Calculated properties

We ran optB88-vdW//rev-vdW-DF2 on the formation of N₂* and O* from N₂O* on the Ir(111) slab with EtCp preadsorbed at a surface density of 1.9 nm⁻² (in-plane cell area 1.61 nm²) (remark: the same calculation in rev-vdW-DF2 missed its lab check on clean surfaces' barriers; no saddle was found on the path) and found that its activation energy along the proposed path, from the adsorbed reactant is 0.00 eV, its maximum energy along the proposed path relative to the separately adsorbed products is 1.99 eV and its maximum energy along the proposed reaction path, relative to the gas-phase reactant is -0.90 eV.